First-principles data

Calculations on O4SSn [Pnma, no. 62] with r2SCAN+rVV10 yield an elastic constant (C44) of 16.2 GPa, an elastic constant (C55) of 14.5 GPa and an elastic constant (C66) of 16.4 GPa.
With r2SCAN, we obtain for AgGa3La2Pd4 [P-4m2, no. 115] an absorption of a small sphere in water (400 to 700 nm) of 26 μm²/μm³ and an absorption of a small sphere in water (700 to 1350 nm) of 5.4 μm²/μm³.
Calculations on Nb14MoGa [P4/mmm] with r2SCAN yield a unscreened plasma energy of free electrons of 5.48 eV, a lowest plasmon of 11.59 eV, a plasmonic quality −ε1/ε2 at 633 nm of 0.46, a sunlight absorbed by an opaque piece of 31 %, a daylight through a 10 nm film of 20 % and a width of hyperbolic range of 0.00 eV.
With r2SCAN, we obtain for ErGeSn [Cmcm, no. 63] a permittivity at 633 nm (ε1) of -2.2 and a permittivity at 633 nm (ε2) of 18.